Formula & Symmetry & System & Method & Remark & Result \\
\hline
tetragonal intermetallic Nb$_2$Ru & I4/mcm, tetragonal & - & SevenNet-l3i5 (machine-learned potential) & - & elastic constant C$_{44}$ 6.14 GPa; Poisson's ratio (Voigt–Reuss–Hill average) 0.475 \\
UAsSe & P4/nmm & - & MACE-MPA-0 (machine-learned potential) & - & elastic constant C$_{44}$ 52.94 GPa; Poisson's ratio (Voigt–Reuss–Hill average) 0.249; polycrystalline longitudinal sound velocity 3.866 km/s; isotropic aggregate V$_S$ 2.236 km/s; Debye temperature from elastic wave velocities 264.3 K \\
tetragonal VP (vanadium phosphide) & I4$_1$md, tetragonal & - & GAM & - & elastic constant C$_{44}$ 148.4 GPa; Poisson's ratio (Voigt–Reuss–Hill average) 0.224; polycrystalline longitudinal sound velocity 8.247 km/s; isotropic aggregate V$_S$ 4.918 km/s; Debye temperature from elastic wave velocities 708.9 K \\
tetragonal VNbTaO$_6$ (vanadium niobium tantalum oxide) & P4$_2$nm, tetragonal & - & SevenNet-l3i5 (machine-learned potential) & not the ground state & elastic constant C$_{44}$ 61.25 GPa; Poisson's ratio (Voigt–Reuss–Hill average) 0.335; polycrystalline longitudinal sound velocity 6.661 km/s; isotropic aggregate V$_S$ 3.316 km/s; Debye temperature from elastic wave velocities 482.8 K \\
Ti3Cr2 & I4/mmm & - & SevenNet-l3i5 (machine-learned potential) & - & elastic constant C$_{44}$ 2.67 GPa; Poisson's ratio (Voigt–Reuss–Hill average) 0.457 \\
rhombohedral Ca$_4$SSe$_3$ & R$\bar{3}$m, rhombohedral & - & PET-MAD-S 1.6 (machine-learned potential) & - & elastic constant C$_{44}$ 42.50 GPa; Poisson's ratio (Voigt–Reuss–Hill average) 0.223; polycrystalline longitudinal sound velocity 5.369 km/s; isotropic aggregate V$_S$ 3.206 km/s; Debye temperature from elastic wave velocities 359.2 K \\
rhombohedral BeHgZn2Te4 & R3m, rhombohedral & - & PET-OMAD-S (machine-learned potential) & - & elastic constant C$_{44}$ 16.23 GPa; Poisson's ratio (Voigt–Reuss–Hill average) 0.324; polycrystalline longitudinal sound velocity 3.408 km/s; isotropic aggregate V$_S$ 1.738 km/s; Debye temperature from elastic wave velocities 190.8 K \\
tetragonal intermetallic PdNi$_3$ & I4/mmm, tetragonal & - & EAM (force field) & - & elastic constant C$_{44}$ 90.07 GPa; Poisson's ratio (Voigt–Reuss–Hill average) 0.328; polycrystalline longitudinal sound velocity 4.946 km/s; isotropic aggregate V$_S$ 2.503 km/s; Debye temperature from elastic wave velocities 364.7 K \\
hexagonal VInO$_3$ (vanadium indium oxide) & P6$_3$/mmc, hexagonal & - & MACE-MPA-0 (machine-learned potential) & - & elastic constant C$_{44}$ 52.09 GPa; Poisson's ratio (Voigt–Reuss–Hill average) 0.417 \\
tetragonal InGaSb$_2$ (indium gallium antimonide) & P$\bar{4}$m2, tetragonal & - & PBEsol & - & elastic constant C$_{44}$ 16.99 GPa \\
CsScCdCl6 & P312 & - & MACE-MPA-0 (machine-learned potential) & - & elastic constant C$_{44}$ 4.50 GPa; Poisson's ratio (Voigt–Reuss–Hill average) 0.313; polycrystalline longitudinal sound velocity 2.671 km/s; isotropic aggregate V$_S$ 1.394 km/s; Debye temperature from elastic wave velocities 141.8 K \\
Ca4Ag4Bi3Sb & I4mm & - & PET-OMAD-S (machine-learned potential) & - & elastic constant C$_{44}$ 17.18 GPa; Poisson's ratio (Voigt–Reuss–Hill average) 0.300; polycrystalline longitudinal sound velocity 3.162 km/s; isotropic aggregate V$_S$ 1.688 km/s; Debye temperature from elastic wave velocities 190.5 K \\
trigonal MgHg$_2$S$_3$ (magnesium mercury sulfide) & P$\bar{3}$m1, trigonal & - & PET-OMAD-S (machine-learned potential) & - & elastic constant C$_{44}$ 5.58 GPa; Poisson's ratio (Voigt–Reuss–Hill average) 0.414; polycrystalline longitudinal sound velocity 3.501 km/s; isotropic aggregate V$_S$ 1.339 km/s; Debye temperature from elastic wave velocities 168.3 K \\
tetragonal intermetallic Mn$_2$NiAl$_3$ & P4/mmm, tetragonal & - & MACE-MPA-0 (machine-learned potential) & - & elastic constant C$_{44}$ 117.5 GPa; Poisson's ratio (Voigt–Reuss–Hill average) 0.270; polycrystalline longitudinal sound velocity 6.667 km/s; isotropic aggregate V$_S$ 3.740 km/s; Debye temperature from elastic wave velocities 528.0 K \\
tetragonal intermetallic MnFe$_4$Pt$_4$Ni & P4mm, tetragonal & - & PET-OMat-S (machine-learned potential) & - & elastic constant C$_{44}$ 102.8 GPa; Poisson's ratio (Voigt–Reuss–Hill average) 0.307; polycrystalline longitudinal sound velocity 4.649 km/s; isotropic aggregate V$_S$ 2.451 km/s; Debye temperature from elastic wave velocities 341.4 K \\
cubic intermetallic TiCo$_4$Ir & F$\bar{4}$3m, cubic & - & r2SCAN & doubtful & elastic constant C$_{44}$ 100.8 GPa; highest spin magnetic moment among all atomic sites 1.888 μB; Poisson's ratio (Voigt–Reuss–Hill average) 0.315; polycrystalline longitudinal sound velocity 5.705 km/s; isotropic aggregate V$_S$ 2.967 km/s; Debye temperature from elastic wave velocities 430.5 K \\
Hg3Cd3SSe5 & P3m1 & - & PBEsol & - & elastic constant C$_{44}$ 12.16 GPa; Poisson's ratio (Voigt–Reuss–Hill average) 0.375; polycrystalline longitudinal sound velocity 3.262 km/s; isotropic aggregate V$_S$ 1.459 km/s; Debye temperature from elastic wave velocities 161.2 K \\
Hf4O4TeS3 & I4mm & - & SevenNet-0+D3(BJ) (machine-learned potential) & - & elastic constant C$_{44}$ 20.26 GPa; Poisson's ratio (Voigt–Reuss–Hill average) 0.241; polycrystalline longitudinal sound velocity 3.547 km/s; isotropic aggregate V$_S$ 2.072 km/s; Debye temperature from elastic wave velocities 272.6 K \\
TaNbS5 & P4/nmm & - & PBEsol & - & elastic constant C$_{44}$ 18.09 GPa; Poisson's ratio (Voigt–Reuss–Hill average) 0.337; polycrystalline longitudinal sound velocity 4.152 km/s; isotropic aggregate V$_S$ 2.059 km/s; Debye temperature from elastic wave velocities 235.2 K \\
rhombohedral intermetallic CaCu$_2$Al & R$\bar{3}$m, rhombohedral & on the lattice of BaCu2Al & SevenNet-l3i5 (machine-learned potential) & - & elastic constant C$_{44}$ 5.09 GPa; Poisson's ratio (Voigt–Reuss–Hill average) 0.264 \\
tetragonal intermetallic V$_2$Pd$_3$Zn & P4/mmm, tetragonal & - & PET-OMat-S (machine-learned potential) & - & elastic constant C$_{44}$ 93.66 GPa; Poisson's ratio (Voigt–Reuss–Hill average) 0.305; polycrystalline longitudinal sound velocity 5.390 km/s; isotropic aggregate V$_S$ 2.853 km/s; Debye temperature from elastic wave velocities 391.2 K \\
tetragonal intermetallic MnCo$_2$Ni$_9$ & P4/mmm, tetragonal & - & PET-OMat-S (machine-learned potential) & - & elastic constant C$_{44}$ 130.2 GPa; Poisson's ratio (Voigt–Reuss–Hill average) 0.285; polycrystalline longitudinal sound velocity 5.896 km/s; isotropic aggregate V$_S$ 3.231 km/s; Debye temperature from elastic wave velocities 482.6 K \\
tetragonal In$_4$GaP$_5$ (indium gallium phosphide) & I$\bar{4}$, tetragonal & - & PET-OMat-S (machine-learned potential) & - & elastic constant C$_{44}$ 45.15 GPa; Poisson's ratio (Voigt–Reuss–Hill average) 0.266; Vickers hardness H$_V$ from an empirical formula 5.148 GPa; polycrystalline longitudinal sound velocity 4.871 km/s; isotropic aggregate V$_S$ 2.751 km/s; Debye temperature from elastic wave velocities 310.7 K \\
trigonal intermetallic Fe$_7$SnAl$_4$ & P$\bar{3}$m1, trigonal & - & SevenNet-l3i5 (machine-learned potential) & - & elastic constant C$_{44}$ 49.97 GPa; Poisson's ratio (Voigt–Reuss–Hill average) 0.366; polycrystalline longitudinal sound velocity 5.751 km/s; isotropic aggregate V$_S$ 2.642 km/s; Debye temperature from elastic wave velocities 377.0 K \\